In2Te2S in #9, temperature: 300 / r²SCAN+rVV10 / κL,c(300 K) from DFT (r2SCAN) + phonon BTE: 2.67 W/(m·K)
aluminum arsenite (AlAsO3) in #62 / r²SCAN+rVV10 / formation energy per atom: -2.12 eV atom⁻¹
rock-salt CaS in Fm-3m / evGW0 / calculated band gap: 4.71 eV; vs lab value: band gap 4.4 eV
NiBiSe in #198 / Meep, on r²SCAN / dense-line contrast of the mask: 94.4 % / mask-induced best-focus difference between two pitches: 7.8 nm
ZnAg2SiSe4 in #82 / DFT (r2SCAN) / bulk elastic modulus: 57 GPa
CdSb2S4(001) in #12 / DFT (r2SCAN) / valence band maximum below the vacuum level: 5.68 eV
Hg2Ti4ON in #164 / DFT (r2SCAN) / formation energy per atom: -1.28 eV atom⁻¹
PbGd(210) in #123 / DFT (r2SCAN) / vacuum work function: 3.32 eV
half-Heusler PtMnSb / DFT (r2SCAN) / ΔR between polarizations at 633 nm: 0 points / imaginary part of the interband dielectric function averaged over 800–2500 nm: 12.3 / average 700–1350 nm optical absorption per particle volume for a small spherical nanoparticle in water: 15.8 μm² per μm³ / average 400–700 nm optical absorption per particle volume for a small spherical nanoparticle in water: 11.2 μm² per μm³
Cu3K2Ge5O14 in #2 / Boltzmann equation in r²SCAN+U (remark: without scattering by spins) / κ_lat anisotropy ratio (max/min) at 300 K from BTE calculations using r2SCAN with a Hubbard U correction: 2.45 / lattice thermal conductivity along the least conductive direction at 300 K (BTE, r2SCAN+U): 1.28 W/(m·K) / average lattice thermal conductivity at 300 K from the Boltzmann transport equation with r2SCAN+U: 2.26 W/(m·K) / average lattice thermal conductivity at 300 K for a grain size of 20 nm (r2SCAN+U): 1.45 W/(m·K)
Ni4SrO8 in #166 / r²SCAN+U / modulus of elasticity in shear: 53 GPa / Young's modulus: 135 GPa
AlGeSe in R-3m / hybrid DFT (HSE06) / calculated min. direct gap: 1.40 eV / volumetric mass density: 3.79 g cm⁻³ / energy relative to competing phases: 3 meV per atom
NiGeO2 in #1 / hybrid DFT (HSE06) / phonon mean-free-path at a normalised accumulated thermal conductivity of 0.5 at 300 K (Peierls–Boltzmann equation, HSE06): 27.8 nm / 4-phonon to total scattering rate ratio τ_4ph⁻¹/τ_tot⁻¹ for heat-carrying modes at 300 K (HSE06): 16 %
In3GaO6 in R-3 / an optimally tuned hybrid (PBE-based, with a spin-orbit correction) / calculated difference between the minimum direct gap and the fundamental gap with the optimally tuned hybrid functional: 0.07 eV
Rh6Sr5O18 in #204 / DFT (r2SCAN) / modulus of elasticity in shear: 50 GPa / Young's modulus: 130 GPa
NbZrSb in #62 / DFT (r2SCAN) / V/N: 21.0 Å^3/atom